First-principles data

| Crystal | Symmetry | System | experiment | Theory | Remark | Result |
|---|---|---|---|---|---|---|
| MgRhPdGa | F-43m | - | - | DFT-r2SCAN | - | average volume per atom 14.3 Å³ per atom |
| RbFeTe2 | C2/c | - | - | r2SCAN+rVV10 | doubtful | electron effective mass 2.14 m_0 |
| zinc-blende ZnSe | F-43m | uniaxial strain ∥ [001]: -3% | unstrained ZnSe (F-43m): band gap 2.82 eV | SOGGA | - | theoretical energy gap 1.21 eV |
| ZnGa2SiP4 | I-42m | - | - | DFT (LDA) | - | maximum zone-centre vibrational frequency of the computational cell 476.0 cm-1 |
| Y2CuAl3 | Cm | - | - | vdW-DF3-opt2 | - | electronic density of states near the Fermi level (within about 0.2 eV) 0.670 states/eV per atom |
| MgCdSi2As4 | I-4 | uniaxial strain ∥ [110]: +2.4% | - | DFT-r2SCAN | - | average volume per atom 23.8 Å³ per atom |
| NaMgP | P4/nmm | - | - | CAM-B3LYP | - | theoretical energy gap 5.22 eV |
| Co3NiRu4 | Im-3m | - | - | DFT-HSE06 | - | total magnetic moment per atom 1.97 Bohr magnetons per atom |
| Sc3Se2S2 | C2/m | (001)-plane biaxial strain: +1% | - | DFT-PBEsol | - | electronic density of states near the Fermi level (within about 0.2 eV) 0.286 states/eV per atom; elastic strain energy 1.984 meV per atom; average in-plane stress (σxx + σyy)/2 (tensile > 0) 1.515 GPa |
| ordered In2Se2.5S0.5 | Cm | - | - | rVV10 | - | maximum zone-centre vibrational frequency of the computational cell 261.7 cm-1; ΔE_mix vs. Cm In2S3 and Cm In2Se3 4.980 meV per atom |
| TiTa2Ge2Si4 | C222 | - | - | r2SCAN+SOC | - | heat of formation -0.41 eV atom⁻¹ |
| NaBiTi2O6 | Imm2 | on the lattice of NaBiHf2O6 | - | DFT-r2SCAN | without LO-TO splitting | highest optical phonon frequency at Γ 780 cm-1 |